According to r2SCAN+rVV10 on rev-vdW-DF2 geometries, an ordered monolayer of the phosphonic acid C2H7O3P (R-PO(OH)2 → RPO3H* + H*, R = ethyl, H* on a surface anion) on bare GaN(10-10) surface (surface density 3.04 molecules per nm², 1 in each cell) (remark: not checked against measurements; protons moved, so the layer isn't quite the equation's product) has a reaction energy per molecule (from the uncoated surface and the gas, negative if favourable) of -5.77 eV.
According to rev-vdW-DF2, an ordered monolayer of the thiol C10H5F17S (R-SH → RS* + ½ H2, R = 1H,1H,2H,2H-perfluorodecyl) on bare Pt(111) (3.75 molecules per nm², 1 per cell) (remark: not checked against measurements) has a reaction energy per molecule (from the uncoated surface and the gas, negative if favourable) of -2.14 eV, a reaction energy per area (from the uncoated surface and the gas, negative if favourable) of -8.0 eV/nm² and a work function of the uncoated surface of 5.97 eV.
At the BEEF-vdW on rev-vdW-DF2 geometries level, an ordered monolayer of the carboxylic acid C8H8O2 (R-COOH → RCOO* + ½ H2, R = benzyl) on (111) face of bare gold (surface density 3.43 molecules per nm², 1 in each cell) (remark: not checked against measurements; without the herringbone reconstruction) shows a reaction energy per molecule (from the uncoated surface and the gas, negative if favourable) of 0.15 eV and a work function of the uncoated surface of 5.35 eV.
At the optB88-vdW on rev-vdW-DF2 geometries level, an ordered monolayer of the phosphonic acid C12H27O3P (R-PO(OH)2 → RPO3H* + H*, R = dodecyl, H* on a surface anion) on bare RuO2(110) (5.1 molecules per nm², 2 per cell) (remark: not checked against measurements; r2SCAN+rVV10's magnetism here may be an artefact; not every molecule is bonded to the surface; protons moved, so the layer isn't quite the equation's product; without spin, though the layer may be magnetic) shows a reaction energy per molecule (from the uncoated surface and the gas, negative if favourable) of -3.88 eV.
According to rev-vdW-DF2, an ordered monolayer of the amine C12H27N (R-NH2 → RNH2*, R = dodecyl) on (111) face of bare rhodium (surface density 4.6 molecules per nm², 2 in each cell) (remark: not checked against measurements) has a reaction energy per molecule (from the uncoated surface and the gas, negative if favourable) of -1.93 eV, a reaction energy per area (from the uncoated surface and the gas, negative if favourable) of -8.9 eV/nm² and a work function of the uncoated surface of 5.46 eV.
According to optB88-vdW on rev-vdW-DF2 geometries, an ordered monolayer of the phosphonic acid C18H39O3P (R-PO(OH)2 → RPO3H* + ½ H2, R = octadecyl) on bare CoSi2(111), ending in a Si-Co-Si trilayer (4.1 molecules per nm², 2 per cell) (remark: not checked against measurements; a proton has passed between the heads, so the equation gives their average form; includes a rearrangement of the surface) has a reaction energy per molecule (from the uncoated surface and the gas, negative if favourable) of -4.01 eV.
According to r2SCAN+rVV10 on rev-vdW-DF2 geometries, an ordered monolayer of the carboxylic acid C9H18O2 (R-COOH → RCOO* + ½ H2, R = octyl) on (111) face of bare palladium (surface density 5.09 molecules per nm², 1 in each cell) (remark: not checked against measurements; r2SCAN+rVV10's magnetism here may be an artefact) has a reaction energy per molecule (from the uncoated surface and the gas, negative if favourable) of -1.00 eV and a work function of the uncoated surface of 5.34 eV.
According to rev-vdW-DF2, an ordered monolayer of the alcohol C8H18O (R-OH → RO* + H*, R = octyl, H* on a surface anion) on bare tetragonal SrTiO3(001), TiO2-ended (surface density 3.3 molecules per nm², 1 in each cell) (remark: not checked against measurements) has a reaction energy per molecule (from the uncoated surface and the gas, negative if favourable) of -2.00 eV and a reaction energy per area (from the uncoated surface and the gas, negative if favourable) of -6.6 eV/nm².